Calculated properties

Crystal, System, Functional, Remark, C_Q(¹¹⁵In) [MHz]
a-InGaZnO4 (cooling rate 3 K/ps), "In atom (bonded to 5 O; 3.79 Å from the defect) at an O vacancy holding one H (charge +1; as H on metal; the missing O was bonded to 2 Ga and 1 Zn; nearest metals Ga at 1.7 Å, Zn at 1.8 Å, Ga at 2.1 Å, Zn at 3.6 Å and In at 3.6 Å)", LAK on r2SCAN geometries, "such values missed their lab check, which had only other elements; a learned potential made the glass; includes a lasting rearrangement of the glass", 136